(110) RuCo₂GeSi₂ surface [P4mm, #99], 6.1 Å thick film
functional: HISS
density of states within about 0.2 eV of the Fermi level: 0.139 states/eV per atom
spin polarisation near the Fermi level: 14.84 %
largest spin moment on one atom: 1.608 μB